We ran rev-vdW-DF2//r²SCAN+rVV10 on the reaction Ru(tmm)(CO)3 → C7H5O3Ru* + H* (by C-H scission; Ru(tmm)(CO)3 = tricarbonyl(trimethylenemethane)ruthenium) at a full inhibitor layer of phenylphosphonic acid (bound by PhPO3H2 → PC6H6O3* + ½ H2; 1.9 per nm²) on clean ruthenium (0001) surface (lateral cell area: 1.57 nm²) (remark: not checked against measurements; the inhibitors move aside, over an unknown barrier) and found that its final-state energy with products adsorbed, relative to reactants at infinite separation is 0.80 eV.
We ran r²SCAN+rVV10 on the reaction Ru(EtCp)2 → Ru(EtCp)* + EtCp* (Ru(EtCp)2 = bis(ethylcyclopentadienyl)ruthenium) at a full inhibitor layer of 1-hexene (bound by BuCHCH2 → C6H11* + ½ H2; 2.7 per nm²), less one molecule per cell, on bare Cu(111) (1.48 nm² cell) (remark: not checked against measurements; the inhibitors move aside, over an unknown barrier) and found that its final-state energy with products adsorbed, relative to reactants at infinite separation is 0.49 eV.
We ran r²SCAN+rVV10 on the reaction O-[C6H11]* + MoCl5 → O-MoCl4* + [C6H11]Cl* at a full inhibitor layer of 3-hexyne (bound by hexyne + H* → C6H11*; 2.8 per nm²), less one molecule per cell, on wurtzite CoO(0001) with 5.7 bridging OH per nm² (a model of cobalt's native oxide) (1.40 nm² cell) (remark: not checked against measurements; other bonds change too) and found that its final-state energy with products adsorbed, relative to reactants at infinite separation is -2.77 eV.
When the reaction MoO2Cl2 → MoO2Cl* + Cl* at a full inhibitor layer of pinacolborane (bound by HBpin → BC6H12O2* + ½ H2; 2.6 per nm²) on bare Mo(110) (1.54 nm² cell) is calculated with r²SCAN+rVV10 (remark: not checked against measurements; other bonds change too), the final-state energy with products adsorbed, relative to reactants at infinite separation is -3.57 eV.
When the reaction HfCp(NMe2)3 → Hf(C5H5)(NMe2)2* + NMe2* (opening one of the surface's Si-O bonds; HfCp(NMe2)3 = (cyclopentadienyl)tris(dimethylamido)hafnium) on α-cristobalite SiO2(101) with 4.9 Si-H per nm² (1.63 nm² cell) is calculated with r²SCAN+rVV10 (remark: not checked against measurements), the final-state energy with products adsorbed, relative to reactants at infinite separation is 0.00 eV.
When the reaction [C4H10O3Si]H* + HfCl4 → [C4H10O3Si]HfCl3* + HCl at a full inhibitor layer of butyltrihydroxysilane (bound by Si(nBu)(OH)3 + OH* → SiC4H11O3* + H2O; 4.2 per nm²), less one molecule per cell, on a-HfO2 with an OH site density of 6.7 sites/nm² (lateral cell area: 1.19 nm²) is calculated with optB88-vdW//r²SCAN+rVV10 (remark: not checked against measurements; one patch of a glass that a learned potential made; the reference layer relaxed to a lower form), the ΔE_r for non-interacting reactants going to non-interacting products is -0.29 eV.
We ran optB88-vdW//r²SCAN+rVV10 on the reaction Si-H* + HfCp(NMe2)3 → Si-NMe2* + HfH(C5H5)(NMe2)2 (HfCp(NMe2)3 = (cyclopentadienyl)tris(dimethylamido)hafnium) on β-Si3N4(0001) (surface groups per nm²: 6.0 Si-H, 6.0 NH) (lateral cell area: 1.50 nm²) (remark: not checked against measurements) and found that its final-state energy with products adsorbed, relative to reactants at infinite separation is -0.77 eV, its ΔE_r for non-interacting reactants going to non-interacting products is 0.25 eV and its energy cost of desorbing the volatile by-product is 1.02 eV.
When the reaction MoO2Cl2 → MoO2Cl* + Cl* at a full inhibitor layer of iodoethane (bound by EtI → C2H5* + I*; 1.7 per nm²), less one molecule per cell, on bare TiN(100) surface (lateral cell area: 1.78 nm²) is calculated with optB88-vdW//r²SCAN+rVV10 (remark: not checked against measurements; its electronic state is in doubt), the final-state energy with products adsorbed, relative to reactants at infinite separation is -3.13 eV.